Computed values

LAK on r²SCAN geometries predicts that an O atom (bonded to 2 In and 1 Ga; 2.51 Å from the defect) at interstitial H (charge +1; as a hydroxyl; nearest metals Ga at 2.3 Å, In at 2.6 Å, In at 2.6 Å, Ga at 2.7 Å and Ga at 2.7 Å) in amorphous In-Ga-O with In:Ga = 1:2 (remark: such values missed their lab check; a learned potential made the glass) has a quadrupole coupling C_Q of ¹⁷O of 5.03 MHz.
r2SCAN meta-GGA predicts that an O atom (bonded to 2 Ga and 1 Zn; to 2 Ga and 2 Zn without the defect; 3.46 Å from the defect) at interstitial H (charge -1; as H on metal; nearest metals Ga at 1.5 Å, Ga at 3.3 Å, Zn at 3.3 Å, Ga at 3.3 Å and Ga at 3.4 Å) in amorphous Ga-Zn-O with Ga:Zn = 2:1 (remark: such values missed their lab check; a learned potential made the glass; usually not the lowest form at this charge; includes a lasting rearrangement of the glass) has a quadrupole coupling C_Q of ¹⁷O of 6.37 MHz and a field-gradient asymmetry η of 0.53.
HSE06 on r²SCAN geometries predicts that an O atom (bonded to 4 In; 3.27 Å from the defect) at an O vacancy holding one H (charge +1; as H on metal; the missing O was bonded to 2 In and 2 Zn; nearest metals Zn at 2.2 Å, Zn at 2.3 Å, In at 2.3 Å, In at 2.6 Å and In at 3.0 Å) in amorphous In-Zn-O with In:Zn = 2:1 (remark: such values missed their lab check; a learned potential made the glass) has a quadrupole coupling C_Q of ¹⁷O of -1.59 MHz.
r²SCAN with semicore states predicts that an O atom (bonded to 3 In and 1 Ga at 1.85 to 2.38 Å) in amorphous multicomponent oxide with In, Ga and Zn cations in a mole ratio of 10:1:1 (quenched, defect-free, sample ID 5) (remark: such values missed their lab check; a learned potential made the glass) has a quadrupole coupling C_Q of ¹⁷O of -3.80 MHz.
HSE06 on r²SCAN geometries gives an O atom (bonded to 1 In and 2 Ga; 3.11 Å from the defect) at interstitial H (charge -1; as a hydroxyl; nearest metals Ga at 2.3 Å, Ga at 2.3 Å, Zn at 2.8 Å, Zn at 3.0 Å and In at 3.0 Å) in amorphous multicomponent oxide with In, Ga and Zn cations in a mole ratio of 1:2:1 (remark: such values missed their lab check; a learned potential made the glass; metals trap two of the electrons, and in HSE06 such forms are almost never as stable as charge +1; includes a lasting rearrangement of the glass) a quadrupole coupling C_Q of ¹⁷O of 4.41 MHz.
LAK on r²SCAN geometries gives an O atom (bonded to 3 In and 1 Zn; 2.89 Å from the defect) at an O vacancy holding two H (charge 0; as two H on metals; the missing O was bonded to 2 In and 2 Zn; nearest metals Zn at 2.0 Å, In at 2.1 Å, Zn at 2.5 Å, In at 2.7 Å and In at 3.4 Å) in amorphous In-Zn-O with In:Zn = 1:1 (remark: such values missed their lab check; a learned potential made the glass; the structure isn't a minimum in HSE06; the sign means little, as η is near 1) a quadrupole coupling C_Q of ¹⁷O of -2.01 MHz.
LAK on r²SCAN geometries predicts that an O atom (bonded to 2 In and 2 Zn; 2.70 Å from the defect) at an O vacancy with one H 2.7 Å away (charge -1; as H on metal; the missing O was bonded to 1 In, 1 Ga and 1 Zn; the metals nearest to the vacant site are Ga at 1.6 Å, Zn at 1.7 Å, In at 2.3 Å, Zn at 3.2 Å and Zn at 3.7 Å) in amorphous In-Ga-Zn oxide (In:Ga:Zn = 5:1:6) (remark: such values missed their lab check; a learned potential made the glass; it may ionize in a larger cell; metals trap two of the electrons, and in HSE06 such forms are almost never as stable as charge +1; the sign means little, as η is near 1) has a quadrupole coupling C_Q of ¹⁷O of 2.95 MHz.
r²SCAN with semicore states predicts that an O atom (bonded to 2 In and 2 Zn at 1.99 to 2.31 Å) in amorphous multicomponent oxide with In, Ga and Zn cations in a mole ratio of 5:1:3 (quenched, defect-free, sample ID 6) (remark: such values missed their lab check; a learned potential made the glass; the sign means little, as η is near 1) has a quadrupole coupling C_Q of ¹⁷O of 2.64 MHz.
r2SCAN meta-GGA predicts that an O atom (bonded to 3 Ga; 3.82 Å from the defect) at an O vacancy holding one H (charge +1; as H on metal; the missing O was bonded to 3 Ga; nearest metals Ga at 1.6 Å, Ga at 2.0 Å, Ga at 3.0 Å, Ga at 3.1 Å and Zn at 3.3 Å) in amorphous Ga-Zn-O with Ga:Zn = 5:1 (remark: such values missed their lab check; a learned potential made the glass; includes a lasting rearrangement of the glass) has a quadrupole coupling C_Q of ¹⁷O of 5.99 MHz and a field-gradient asymmetry η of 0.30.
LAK on r²SCAN geometries gives an O atom (bonded to 2 In and 2 Zn at 1.95 to 2.21 Å) in amorphous multicomponent oxide with In, Ga and Zn cations in a mole ratio of 2:1:2 (quenched, defect-free, sample ID 6) (remark: such values missed their lab check; a learned potential made the glass) a quadrupole coupling C_Q of ¹⁷O of 1.34 MHz.
HSE06 on r²SCAN geometries gives an O atom (bonded to 2 In and 2 Zn; 2.97 Å from the defect) at an O vacancy with one H 2.2 Å away (charge -1; as H on metal; the missing O was bonded to 2 In and 1 Zn; the metals nearest to the vacant site are In at 1.6 Å, Zn at 1.7 Å, In at 2.4 Å, Ga at 3.3 Å and In at 3.5 Å) in amorphous multicomponent oxide with In, Ga and Zn cations in a mole ratio of 3:1:1 (remark: such values missed their lab check; a learned potential made the glass; it may ionize in a larger cell; metals trap two of the electrons, and in HSE06 such forms are almost never as stable as charge +1) a quadrupole coupling C_Q of ¹⁷O of 2.77 MHz.
r2SCAN meta-GGA predicts that an O atom (bonded to 1 In, 1 Ga and 1 Zn; 2.88 Å from the defect) at interstitial H (charge +1; as a hydroxyl; nearest metals Ga at 2.5 Å, In at 2.7 Å, Zn at 2.8 Å, Ga at 3.1 Å and In at 3.1 Å) in amorphous multicomponent oxide with In, Ga and Zn cations in a mole ratio of 3:2:1 (remark: such values missed their lab check; a learned potential made the glass; includes a lasting rearrangement of the glass) has a quadrupole coupling C_Q of ¹⁷O of 4.49 MHz and a field-gradient asymmetry η of 0.80.
LAK on r²SCAN geometries gives an O atom (bonded to 3 Ga; 3.46 Å from the defect) at interstitial H (charge -1; as a hydroxyl; nearest metals Ga at 2.3 Å, Ga at 2.8 Å, Ga at 2.8 Å, Ga at 2.8 Å and Ga at 3.2 Å) in amorphous In-Ga-O with In:Ga = 1:5 (remark: such values missed their lab check; a learned potential made the glass; the structure isn't a minimum in HSE06; metals trap two of the electrons, and in HSE06 such forms are almost never as stable as charge +1) a quadrupole coupling C_Q of ¹⁷O of 4.77 MHz.
LAK on r²SCAN geometries gives an O atom (bonded to 3 Ga at 1.83 to 2.01 Å) (the higher in coupling of 2 such) in Ga₂O₃ in the amorphous phase (quenched, defect-free, sample ID 8) (remark: such values missed their lab check; a learned potential made the glass) a quadrupole coupling C_Q of ¹⁷O of 4.75 MHz.
r2SCAN meta-GGA gives an O atom (bonded to 2 In and 3 Zn; 3.71 Å from the defect) at an O vacancy (charge +2; the missing O was bonded to 1 In and 3 Zn; nearest metals Zn at 2.2 Å, Zn at 2.4 Å, Zn at 2.4 Å, In at 2.6 Å and Zn at 3.1 Å) in amorphous In-Zn-O with In:Zn = 1:3 (remark: such values missed their lab check; a learned potential made the glass) a quadrupole coupling C_Q of ¹⁷O of -1.33 MHz and a field-gradient asymmetry η of 0.15.
r2SCAN meta-GGA gives an O atom (bonded to 3 In; 3.12 Å from the defect) at an O vacancy with one H 3.7 Å away (charge -1; as H on metal; the missing O was bonded to 1 In and 2 Ga; the metals nearest to the vacant site are In at 1.5 Å, In at 2.0 Å, In at 2.4 Å, In at 3.3 Å and Ga at 3.3 Å) in amorphous In-Ga-O with In:Ga = 1:1 (remark: such values missed their lab check; a learned potential made the glass; it may ionize in a larger cell; metals trap two of the electrons, and in HSE06 such forms are almost never as stable as charge +1) a quadrupole coupling C_Q of ¹⁷O of 5.90 MHz and a field-gradient asymmetry η of 0.57.
r²SCAN with semicore states predicts that an O atom (bonded to 2 In and 1 Ga at 1.93 to 2.16 Å) in amorphous In-Ga oxide (In:Ga = 2:1) (defect-free, quenched sample 5) (remark: such values missed their lab check; a learned potential made the glass) has a quadrupole coupling C_Q of ¹⁷O of 4.39 MHz.
r2SCAN meta-GGA predicts that an O atom (bonded to 3 In; 2.05 Å from the defect) at interstitial H (charge -1; as a hydroxyl; nearest metals In at 2.5 Å, In at 2.6 Å, In at 2.7 Å, In at 2.9 Å and In at 3.0 Å) in In₂O₃ in the amorphous phase (remark: such values missed their lab check; a learned potential made the glass; it may ionize in a larger cell; metals trap two of the electrons, and in HSE06 such forms are almost never as stable as charge +1) has a quadrupole coupling C_Q of ¹⁷O of 3.38 MHz and a field-gradient asymmetry η of 0.25.
LAK on r²SCAN geometries gives an O atom (bonded to 1 In and 2 Zn at 1.93 to 2.05 Å) in amorphous multicomponent oxide with In, Ga and Zn cations in a mole ratio of 2:1:3 (quenched, defect-free, sample ID 4) (remark: such values missed their lab check; a learned potential made the glass) a quadrupole coupling C_Q of ¹⁷O of 4.78 MHz.
LAK on r²SCAN geometries gives an O atom (bonded to 3 In and 1 Zn; 3.78 Å from the defect) at an O vacancy (charge +2; the missing O was bonded to 2 In and 2 Zn; nearest metals Zn at 2.1 Å, Zn at 2.3 Å, In at 2.4 Å, In at 2.4 Å and Zn at 2.8 Å) in amorphous In-Zn-O with In:Zn = 1:2 (remark: such values missed their lab check; a learned potential made the glass; includes a lasting rearrangement of the glass; the sign means little, as η is near 1) a quadrupole coupling C_Q of ¹⁷O of -2.55 MHz.
r²SCAN with semicore states gives an O atom (bonded to 1 Ga and 3 Zn at 1.87 to 2.12 Å) in amorphous Ga-Zn-O with Ga:Zn = 1:2 (quenched, defect-free, sample ID 4) (remark: such values missed their lab check; a learned potential made the glass; the sign means little, as η is near 1) a quadrupole coupling C_Q of ¹⁷O of 5.29 MHz.
r2SCAN meta-GGA predicts that an O atom (bonded to 3 In and 1 Zn; 2.93 Å from the defect) at an O vacancy holding two H (charge +2; as one H on metal and a hydroxyl; the missing O was bonded to 2 In and 1 Zn; nearest metals Zn at 1.9 Å, In at 2.3 Å, In at 2.5 Å, Zn at 2.7 Å and In at 3.4 Å) in amorphous In-Zn-O with In:Zn = 5:1 (remark: such values missed their lab check; a learned potential made the glass) has a quadrupole coupling C_Q of ¹⁷O of 4.80 MHz and a field-gradient asymmetry η of 0.47.
HSE06 on r²SCAN geometries predicts that an O atom (bonded to 4 Zn; 3.30 Å from the defect) at an O vacancy (charge 0; the missing O was bonded to 4 Zn; nearest metals Zn at 1.5 Å, Zn at 1.5 Å, Zn at 1.9 Å, Zn at 2.4 Å and Zn at 3.4 Å) in amorphous Ga-Zn-O with Ga:Zn = 1:5 (remark: such values missed their lab check; a learned potential made the glass) has a quadrupole coupling C_Q of ¹⁷O of 2.58 MHz.
HSE06 on r²SCAN geometries gives an O atom (bonded to 1 Ga and 3 Zn; 3.68 Å from the defect) at an O vacancy (charge 0; the missing O was bonded to 3 Zn; nearest metals Zn at 1.6 Å, Zn at 1.7 Å, Zn at 2.1 Å, Zn at 3.0 Å and Zn at 3.0 Å) in amorphous multicomponent oxide with In, Ga and Zn cations in a mole ratio of 1:1:4 (remark: such values missed their lab check; a learned potential made the glass) a quadrupole coupling C_Q of ¹⁷O of -2.95 MHz.
HSE06 on r²SCAN geometries gives an O atom (bonded to 2 In and 2 Ga; to 1 In and 2 Ga without the defect; 3.45 Å from the defect) at an O vacancy (charge +2; the missing O was bonded to 1 In and 2 Ga; nearest metals Ga at 2.6 Å, In at 2.6 Å, Ga at 2.8 Å, Ga at 3.0 Å and Ga at 3.2 Å) in amorphous multicomponent oxide with In, Ga and Zn cations in a mole ratio of 1:4:1 (remark: such values missed their lab check; a learned potential made the glass) a quadrupole coupling C_Q of ¹⁷O of -2.54 MHz.
r2SCAN meta-GGA gives an O atom (bonded to 1 In and 2 Ga; to 2 In and 2 Ga without the defect; 2.54 Å from the defect) at an O vacancy with one H 2.9 Å away (charge -1; as H on metal; the missing O was bonded to 1 In and 2 Ga; the metals nearest to the vacant site are Ga at 1.4 Å, Ga at 1.6 Å, In at 2.2 Å, Ga at 2.8 Å and Ga at 3.5 Å) in amorphous multicomponent oxide with In, Ga and Zn cations in a mole ratio of 2:3:1 (remark: such values missed their lab check; a learned potential made the glass; metals trap two of the electrons, and in HSE06 such forms are almost never as stable as charge +1) a quadrupole coupling C_Q of ¹⁷O of 5.32 MHz and a field-gradient asymmetry η of 0.40.
r²SCAN with semicore states predicts that an O atom (bonded to 1 Ga and 3 Zn at 1.90 to 2.22 Å) in amorphous multicomponent oxide with In, Ga and Zn cations in a mole ratio of 1:3:6 (quenched, defect-free, sample ID 7) (remark: such values missed their lab check; a learned potential made the glass) has a quadrupole coupling C_Q of ¹⁷O of -3.10 MHz.
LAK on r²SCAN geometries predicts that an O atom (bonded to 1 In and 2 Ga; to 1 In, 2 Ga and 1 Zn without the defect; 2.42 Å from the defect) at an O vacancy (charge +2; the missing O was bonded to 1 In, 1 Ga and 1 Zn; nearest metals Ga at 2.4 Å, In at 2.5 Å, Zn at 2.6 Å, Ga at 2.8 Å and Zn at 3.3 Å) in low-density amorphous InGaZnO₄ (5.24 g/cm³) (remark: such values missed their lab check; a learned potential made the glass) has a quadrupole coupling C_Q of ¹⁷O of 4.43 MHz.
r2SCAN meta-GGA gives an O atom (bonded to 2 Ga and 1 Zn; 3.81 Å from the defect) at interstitial H (charge -1; as a hydroxyl; nearest metals Zn at 2.4 Å, Zn at 2.5 Å, Ga at 2.6 Å, Ga at 2.7 Å and Zn at 2.7 Å) in amorphous Ga-Zn-O with Ga:Zn = 1:1 (remark: such values missed their lab check; a learned potential made the glass; metals trap two of the electrons; includes a lasting rearrangement of the glass) a quadrupole coupling C_Q of ¹⁷O of 5.37 MHz and a field-gradient asymmetry η of 0.26.
r2SCAN meta-GGA predicts that an O atom (of a hydroxyl; neighbours Ga at 1.95 Å (which has 6 O), In at 2.18 Å (6 O); H at 0.984 Å; 0.98 Å from the defect) at two interstitial H from a split H2 (charge 0; as one H on metal and a hydroxyl; the metals nearest to either H are In at 1.9 Å, In at 2.4 Å, Ga at 2.4 Å, In at 2.5 Å and In at 2.9 Å) in amorphous In-Ga-O with In:Ga = 3:1 (remark: such values missed their lab check; a learned potential made the glass) has a quadrupole coupling C_Q of ¹⁷O of 6.16 MHz and a field-gradient asymmetry η of 0.72.
r2SCAN meta-GGA gives an O atom (bonded to 2 In and 1 Ga; 2.82 Å from the defect) at interstitial H (charge -1; as a hydroxyl; nearest metals Ga at 2.4 Å, In at 2.7 Å, In at 2.7 Å, In at 2.9 Å and In at 3.1 Å) in amorphous multicomponent oxide with In, Ga and Zn cations in a mole ratio of 4:1:1 (remark: such values missed their lab check; a learned potential made the glass; metals trap two of the electrons, and in HSE06 such forms are almost never as stable as charge +1; includes a lasting rearrangement of the glass) a quadrupole coupling C_Q of ¹⁷O of 5.15 MHz and a field-gradient asymmetry η of 0.35.
r²SCAN with semicore states predicts that an O atom (bonded to 1 Ga and 2 Zn at 1.82 to 1.99 Å) (the lower in coupling of 2 such) in amorphous multicomponent oxide with In, Ga and Zn cations in a mole ratio of 1:3:2 (quenched, defect-free, sample ID 6) (remark: such values missed their lab check; a learned potential made the glass) has a quadrupole coupling C_Q of ¹⁷O of 4.15 MHz.